Simulation summary

According to DFT (r2SCAN), the (01-15) surface of Zr5Al2C3 in R-3m has a surface energy of 1.9 J/m2.